Formula  Case  Method  Remark  Isotropic ¹¹⁵In hyperfine coupling [MHz]  Principal ¹¹⁵In hyperfine value (smallest in size) [MHz]  Principal ¹¹⁵In hyperfine value (middle in size) [MHz]  Principal ¹¹⁵In hyperfine value (largest in size) [MHz]
amorphous InGaZnO4 of low density (4.75 g/cm³)  In atom (neighbours O at 2.08, 2.20, 2.25 and 2.30 Å; nearest metal Ga at 2.91 Å; 2.83 Å from the defect) with the most spin in its sphere at an O vacancy holding one H (charge 0; as H on metal; the missing O was bonded to 1 In, 1 Ga and 1 Zn; nearest metals Zn at 1.7 Å, Ga at 1.9 Å, In at 2.8 Å, Ga at 3.2 Å and Zn at 3.7 Å)  DFT-r2SCAN  not checked against measurements; a learned potential made the glass; it may ionize in a larger cell; this method's Ga and In couplings were 30 to 70% too small in two measured radicals; the isotropic part lacks core polarization; this form is never the stable one in HSE06  4287  4222  4229  4412